Computed values

InGaZnO4 (P2/m), W on In's site next to interstitial H, with its cations ordered, on the In site with 6 O neighbours at a mean 2.19 Å, net spin 1 μB at charge +3 and 2 μB at charge +2 | DD-r²SCAN (remark: the pair isn't bound at some charges; from an extrapolated curve; such barriers missed their lab check, and real ones can be far lower) | classical electron capture barrier at charge +3 from the configuration coordinate diagram: 0.02 eV | classical activation energy for hole capture at charge +2, from the CC diagram: 0.96 eV
acac transfer from adsorbed Al(acac)(CH3) to the Al/Co-terminated CoAl(110) surface to leave adsorbed Al(CH3), acac: acetylacetonate | rev-vdW-DF2 (remark: this method puts whole depositions too far uphill; the program warned about an electronic state) | energy of reaction with all species adsorbed separately: 0.46 eV
the reaction CNH* → NH* + C* on Si-terminated TiSi(210) (axes b < c < a) | harmonic transition-state theory on optB88-vdW//rev-vdW-DF2 (remark: the same calculation in rev-vdW-DF2 missed its lab check on barriers) | decadic logarithm of the forward rate coefficient in s⁻¹ at 200 °C: 0.4 | decadic logarithm of the forward rate coefficient in s⁻¹ at 300 °C: 2.6 | decadic logarithm of the forward rate coefficient in s⁻¹ at 400 °C: 4.2
gas-phase ligand exchange Cu(dmap)2 + AlH3 → CuH(dmap) + AlH2(dmap), dmap: 1-dimethylamino-2-propoxide | transition-state theory with Eckart tunneling on ωB97M-V//ωB97X-D3(BJ) (remark: not checked against measurements; in ωB97M-V at 300 °C it's limited by collisions, so only an upper bound; overstated, as the saddle lies below the reactants; the pair may be trapped as a complex) | common logarithm of the limiting high-pressure reaction probability per collision at 100 °C: 0.0 | common logarithm of the limiting high-pressure reaction probability per collision at 200 °C: 0.0 | common logarithm of the limiting high-pressure reaction probability per collision at 300 °C: 0.0 | common logarithm of the limiting high-pressure reaction probability per collision at 400 °C: 0.0
elementary step AlBr2Cl* + * → AlBrCl* + Br* on Al3Ti(110) with Al termination | optB88-vdW//rev-vdW-DF2 (remark: the same calculation in rev-vdW-DF2 missed its lab check) | transition-state energy relative to the adsorbed reactant: 0.14 eV | transition-state energy referenced to the vapour-phase reactant: -2.00 eV
L10 PdZn (P4/mmm) | TASK (remark: not checked against measurements) | ballistic-limit conductance per cross-sectional area, current crossing the (001) plane: 0.920 ×10¹⁵ S/m² | ballistic-limit conductance per cross-sectional area, current crossing the (100) plane: 0.634 ×10¹⁵ S/m² | ballistic-limit conductance per cross-sectional area, current crossing the (110) plane: 0.543 ×10¹⁵ S/m² | ballistic-limit conductance per cross-sectional area, current crossing the (101) plane: 0.705 ×10¹⁵ S/m² | ballistic-limit conductance per cross-sectional area, current crossing the (111) plane: 0.668 ×10¹⁵ S/m² | ⟨G/A⟩ in the ballistic limit, averaged over all plane normals: 0.691 ×10¹⁵ S/m²
beta-trisilicon tetranitride, vacancy-vacancy pair (V(Si)–V(N)), 3-coordinate N site, mean N–Si bond length 1.73 Å, spin-only moments 1 μB (charge 0) and 0 μB (charge -1), charge -1 in a higher-lying local minimum | r²SCAN (remark: such energies were too low in their lab check) | vertical emission energy for radiative capture of an electron by the defect in charge state 0: 3.10 eV | vertical electron photoionization energy of the defect in charge state -1: 4.36 eV | vertical emission energy for radiative hole capture at charge state -1: 0.63 eV | vertical valence-band-to-defect transition energy, initial charge 0: 1.88 eV
the aqueous cleavage of the Si-N bond of Si(OSiH3)2(NH2)-NHSiH3 (a cluster model of silicon oxynitride) by HF, 3 further explicit waters, etchant at 1 mol/L, a second alternative to the lowest path found, associative path | LC-ωPBE-D3(BJ)/SMD//B3LYP-D4 (remark: this method missed its lab check; ωB97M-V's Si-N barriers are far below those from measured etch rates) | activation free energy at 25 °C (largest rise from the reactants or any earlier minimum): 69.6 kJ/mol
sodium–manganese neutral-atom pair in isolation, ΔE = E_pair − ΣE_atom, lowest electronic state identified | scalar-relativistic r²SCAN (remark: not checked against measurements) | pair potential V(r) at r = 0.15 Å: 9538.4 eV | pair potential V(r) at r = 0.2 Å: 5429.6 eV | pair potential V(r) at r = 0.25 Å: 3405.3 eV | pair potential V(r) at r = 0.3 Å: 2305.8 eV | pair potential V(r) at r = 0.35 Å: 1597.0 eV | pair potential V(r) at r = 0.4 Å: 1101.6 eV
pristine (001) facet of m-HfO2, C atom (bonded to 2 O and C, and to O of the surface) of intact adsorbed acetic acid, surface coverage 0.95 nm⁻² | PBEsol ΔSCF on r²SCAN+rVV10 geometries (remark: not checked against measurements; the surface is metastable, as it has a lower form; at best metastable, as a reacted form is lower; a bond of the surface opens) | chemical shift ΔE_b of the carbon 1s binding energy relative to carbon bonded to 2 oxygen atoms and to carbon in AcOH vapour: -0.08 eV
GaN(0001), with OH on three in four of the top Ga atoms and H2O on the rest, etch step *Ga + *OH + HCl(g) → *Ga-Cl + H2O(g) (HCl turning OH into H2O), 1.05 nm² cell | r²SCAN+rVV10 (remark: not checked against measurements; other bonds change too; the polar slab has an unscreened field; the surface is metastable, as it has a lower form) | ΔE_rxn (separated reactants → separated products): -0.25 eV | reaction energy from the separated reactants to the adsorbed products, before desorption: -0.78 eV
a-InGaZnO (In:Ga:Zn = 1:1:2), O atom (bonded to 4 Zn at 1.89 to 2.10 Å), undefected host, quenched structure no. 6 | r²SCAN (remark: such values missed their lab check; a learned potential made the glass) | C_Q(¹⁷O): -2.15 MHz | quadrupole asymmetry parameter η: 0.81